Na2HfSe3 [R-3]; r²SCAN+rVV10; volume 23 Å³ per atom